{"formula": "rutile TiO₂", "case": "point defect Ru_{Ti}, charge 0, spin 1, about D2h symmetry, nucleus: Ti with 6 O at 1.91 to 1.99 Å, 2.93 Å from the atom with the most spin, mean of 2 alike", "xc": "r2SCAN on HSE06 geometries", "remark": "hardly checked against measurements for such a metal; in a test radical the isotropic part was over 25% off the all-electron value", "isotropic part of the ⁴⁷Ti hyperfine tensor [MHz]": 0.33, "A_dip(⁴⁷Ti) (A∥ = A_iso + 2A_dip) [MHz]": -0.18}